First-principles data

Ge5SiP6 [Cm, monoclinic]
functional: PBE+D3
remark: doubtful: the gap is so narrow that the bands may be inverted
average electron effective mass: 0.28 m0

Al4AsP3 [P-43m, cubic]
functional: GGA-PBE
average electron effective mass: 0.30 m0

GaAl3F12 [Im-3m, cubic]
functional: GGA-PBEsol
average electron effective mass: 0.60 m0

MoSTe, sheet
functional: GGA-PBE
average electron effective mass: 0.67 m0

Ge3SnSi2N8 [R-3m, rhombohedral]
functional: PBE+D3(BJ)
average electron effective mass: 0.33 m0

AgCu3Br4 [P-43m, cubic]
functional: AM05
average electron effective mass: 0.18 m0

Sn3VO8 [Immm, orthorhombic]
functional: LAK
average electron effective mass: 2.89 m0

Cs4Si2AsP3 [Cm, monoclinic]
functional: GGA-PBEsol
average electron effective mass: 0.56 m0

Li2NaN3O6 [Imm2, orthorhombic]
functional: r²SCAN
average electron effective mass: 3.60 m0

ZnCdMgO3 [P3m1, trigonal]
functional: GGA-PBE
average electron effective mass: 0.19 m0

TiSi3C4 [P3m1]
functional: GGA-PBEsol
average electron effective mass: 0.44 m0

ZrHfBa2S6 [P21/c, monoclinic]
functional: rev-vdW-DF2
average electron effective mass: 0.28 m0

GaS [P-6m2, hexagonal]
functional: PBE+D3(BJ)
average electron effective mass: 0.47 m0

Sn4S3Se5 [Pm, monoclinic]
functional: r2SCAN+D3(BJ)
average electron effective mass: 0.31 m0

ZnMgSe2 [P63mc, hexagonal]
functional: GGA-PBEsol
average electron effective mass: 0.13 m0

HfMg2GeO6 [Cm, monoclinic]
functional: GGA-PBEsol
average electron effective mass: 0.41 m0